With r2SCAN shifted to the HSE06 gap, we obtain for CaInF3 (R3m, rhombohedral) a threshold energy for direct absorption of 1 per micrometer of 4.38 eV, a theoretical absorption onset energy minus bandgap of 0.42 eV, a threshold energy for direct absorption of 10 per micrometer of 4.43 eV, a 589 nm absorption coefficient due to k-conserving transitions of 0.00 per μm and a photovoltaic efficiency limit of a 0.5 μm film from direct optical transitions of 0.0 %.